First-principles data

When Al3In2P3Sb2 (Cm) is calculated with DFT (PBEsol), the theoretical direct gap Eg,dir is 0.924 eV. We ran DFT (LDA) on BiSbTe3 (R3m) (remark: doubtful: the gap is so narrow that the bands may be crossed or inverted) and found that its theoretical direct gap Eg,dir is 0.027 eV.